GaEt3 adsorbed on Si(100)-(2×1), with one Cl on each dimer atom, coverage 0.85 per nm², reacted: split into GaC4H10Cl (with Cl from the surface, unbound) and C2H5 (on Si), 1 Ga-C bond opened by r2SCAN+rVV10 (remark: not checked against measurements; other products may be lower) => reactive adsorption energy from the gas (negative if exothermic) -1.41 eV
O3 adsorbed on α-cristobalite SiO2(101) with 2.4 OSiMe3 and 2.4 OH per nm², coverage 0.61 per nm², reacted: CH3O3 (with CH3 from the surface, on Si), 1 O-O bond opened and 1 O-O bond formed by rev-vdW-DF2//r2SCAN+rVV10 (remark: not checked against measurements; one of several forms of this termination; other products may be lower) => reactive adsorption energy from the gas (negative if exothermic) -2.81 eV